{"formula": "Na3As-type K3As", "sg": "P63/mmc", "xc": "HSE06", "calculated least direct gap [eV]": 0.71, "density [g/cm³]": 2.12, "energy above competing phases [meV/atom]": -74, "observed": "density = 2.14 g/cm³ (hexagonal, calculated density)"}
{"formula": "BaGe2P2", "sg": "P42mc", "xc": "GGA-PBE", "calculated least direct gap [eV]": 0.69}
{"formula": "PdGeSe", "sg": "#29", "xc": "HSE06", "calculated least direct gap [eV]": 0.61}
{"formula": "NaGaSiS4", "sg": "I-4", "xc": "HSEsol", "calculated least direct gap [eV]": 3.94, "density [g/cm³]": 2.50, "energy above competing phases [meV/atom]": 13}